DFT results

Within HSE06, tetragonal HfMnRu₂ (P4/mmm) (at the lattice parameters of NbMnRu₂) is found to have a net magnetization of 0.9 μ_B/atom.
hexagonal BaPtTe (P-6m2) was studied in PBEsol, where its electronic DOS in a window of about ±0.2 eV centered on the Fermi energy equals 0.199 states/eV per atom, its polycrystalline shear modulus in the Voigt-Reuss-Hill approximation equals 27.46 GPa, its isotropic Young's modulus in the Voigt–Reuss–Hill (VRH) scheme equals 72.25 GPa, its elastic constant C11 equals 128.7 GPa, its elastic constant C12 equals 82.05 GPa and its elastic constant C13 equals 33.28 GPa.